DFT results

Formula & Case & Theory & Remark & Adsorption energy relative to that on the clean surface (positive = destabilized) [eV] \\
\hline
CH3CH(CH3)OH adsorbed on Mo(110) precovered with 1.7 C6H6 per nm² & 1.75 nm² cell & r²SCAN+rVV10//rev-vdW-DF2 & the same calculation in rev-vdW-DF2 missed its lab check on clean surfaces; the clean surface's cell may differ in width & 0.22 \\